compound & space group & case & functional & remark & ¹⁷O Fermi contact term [MHz] & A$_{dip}$(¹⁷O) (A∥ = A$_{iso}$ + 2A_dip) [MHz] \\
\hline
o-hafnium dioxide & Pca2$_{1}$ & H interstitial neighboring N incorporated on the O sublattice, charge -1, spin 1/2, on the O site with 3 Hf at a mean 2.10 Å, about C1 symmetry, nucleus: O with 3 Hf at 2.02 to 2.18 Å, 3.59 Å from the atom with the most spin & r2SCAN on HSE06 geometries & this charge is never the stable one; the electron may be partly the host's own; in a test radical the isotropic part was over 25% off the all-electron value & -25.5 & -4.72 \\